crystal  space group  theory  volume [Å³ per atom]
cubic Cu-Al compound Cu<sub>4</sub>Al  #198  EAM (force field)  13.2
orthorhombic potassium mercury fluoride (KHg<sub>2</sub>F<sub>5</sub>)  #71  r2SCAN  15.5
orthorhombic Fe-Co-Pt-Ni compound Fe<sub>2</sub>Co<sub>3</sub>PtNi<sub>2</sub>  #25  r2SCAN  11.7
Y4PdNi2Zn  R-3m  MACE-MPA-0 (machine-learned potential)  21.0